Simulation summary

With DFT (r2SCAN), we obtain for a Zn atom (with a share of the trapped electrons; neighbours O at 1.93, 2.13 and 2.21 Å; nearest metal Ga at 2.39 Å; 1.84 Å from the defect) at an O vacancy (charge 0; the missing O was bonded to 2 Ga and 1 Zn; nearest metals Ga at 1.4 Å, Zn at 1.8 Å, Ga at 2.0 Å, Zn at 3.1 Å and Zn at 3.2 Å) in amorphous Ga-Zn oxide (Ga:Zn = 1:1) (remark: not checked against measurements; a learned potential made the glass; with the core hole its sign may differ) an initial-state ΔBE(Zn 1s) vs. the Zn mean in the defect-free film of 0.57 eV and an initial-state contribution to the Zn 1s binding energy shift, referenced to the same atom with no defect present of 0.47 eV.
Calculations on a Hf atom (in C8H21HfO4; bonded to 4 O, and to 3 Ru of the surface) of reacted Hf(OEt)4 (turned into C8H21HfO4 (with H from the slab, on Ru)) on Ru(0001) slab with H adatoms in threefold fcc sites at full monolayer coverage (adsorbed at a surface density of 0.63 × 10¹⁴ per cm²) with PBEsol ΔSCF on r²SCAN+rVV10 geometries (remark: its lab check passed, but had no case like this; its calibration, in a metal, may not carry over; other products may be lower; less sure for a transition metal in a compound) yield a Hf 4f7/2 BE (vs. E$_{F}$, one-point calibration to experiment) of 15.27 eV.
With DFT-PBEsol, we obtain for the band of the bend of CH bonded to two C and Mo (mixed with the C-C stretch of CH bonded to two C and Mo; the higher in wavenumber of 2 such; one mode per cell) at the reacting site after the step RuCp2 → Ru(C5H5)* + C5H5* on adsorbate-free Mo(110) (1.1 nm² per periodic cell) (remark: such values missed their lab check in r2SCAN+rVV10; the product may have lower forms) a harmonic vibrational wavenumber ν̃ of 1302 1/cm.
Calculations on the reaction N-H* + ZrCp(NMe2)3 → N-Zr(C5H5)(NMe2)2* + HNMe2 (first ligand exchange) on dimerized silicon (100)-(2×1) whose dimers each carry one hydrogen atom and one NH$_{2}$ group, the latter always on the same side of the row (A$_{cell}$ = 1.18 nm²) with HSE06-D3(BJ)//r²SCAN+rVV10 with a ωB97M-V cluster correction (remark: r2SCAN+rVV10 missed its lab check on barriers) yield an E(TS) − E(adsorbed reactants) of 0.49 eV, a ΔE$_{TS}$ (vs. separated reactants) of -0.31 eV, a reverse energy barrier from the product state before desorption of 0.73 eV and an overall activation energy (maximum energy increase from any state to any later state, including desorption) of 0.49 eV.